4H-SiC, substitutional Be impurity at the Si site complexed with interstitial H (Be(Si)–Hᵢ), 4H polytype, charge -1, nearly C3v symmetry, atom: the defect's Be, with 1 H and 3 C as neighbours
functional: r2SCAN meta-GGA
on-site force constant along the stiffest axis (all other atoms fixed): 13.9 eV/Å²
on-site force constant along the intermediate principal axis (all other atoms fixed): 13.5 eV/Å²
smallest eigenvalue of the on-site force-constant matrix with all other atoms held fixed: 10.5 eV/Å²

Si, In substitutional complexed with the Si self-interstitial (In(Si)–Siᵢ), charge +1, C3v symmetry, atom: the defect's Si, with 1 In and 9 Si as neighbours
functional: r2SCAN meta-GGA
on-site force constant along the stiffest axis (all other atoms fixed): 9.81 eV/Å²
on-site force constant along the intermediate principal axis (all other atoms fixed): 5.19 eV/Å²
smallest eigenvalue of the on-site force-constant matrix with all other atoms held fixed: 5.17 eV/Å²

alpha-quartz SiO₂, vacant O site complexed with interstitial H (Va(O)–Hᵢ), charge +1, C1 symmetry, atom: the defect's H, with 1 Si as neighbours
functional: r2SCAN meta-GGA
remark: further local modes may be missing
on-site force constant along the stiffest axis (all other atoms fixed): 19.2 eV/Å²
on-site force constant along the intermediate principal axis (all other atoms fixed): 2.67 eV/Å²
smallest eigenvalue of the on-site force-constant matrix with all other atoms held fixed: 2.53 eV/Å²
harmonic zero-point energy difference (H minus D): 70 meV